Simulation summary

LaRh6Sb4 [P-6m2], (20-21) surface by RPBE -> energy of adsorption of CO (GGA-RPBE) -2.25 eV
BaRh5Sb3(001) slab [Cmcm, orthorhombic] by RPBE -> energy of adsorption of CO (GGA-RPBE) -2.32 eV